Crystal	System	Functional	Remark	Result
low-density a-InGaZnO₄ (5.53 g/cm³) with interstitial H	168-atom supercell, sample 1, E_F at the CBM, referenced to ½H₂	DD-PBE0	a learned potential made the glass; the activation energy is too high, to judge by measurements	sum of the lowest formation energy and the long-range migration barrier, charge +1 0.84 eV
vacancy-compensated Mg-doped Pca2₁ Hf₀.₅Zr₀.₅O₂, Mg on 3.12% of cation sites and vacancies on 1.56% of O sites	(001) film with ε_xx = ε_yy = -2% in the film plane, one Zr₁₆Hf₁₅MgO₆₃ SQS supercell, homogeneous reversal, former spacer layers carrying the polarization afterwards and former polar layers acting as spacers	r2SCAN	not checked against measurements	polarization reversal barrier 62.0 meV per formula unit; end-point energy difference of the switching path (final minus initial) at fixed dopant arrangement 24.4 meV per formula unit; spontaneous polarization P_s (half the switched charge along c) 54.9 μC/cm²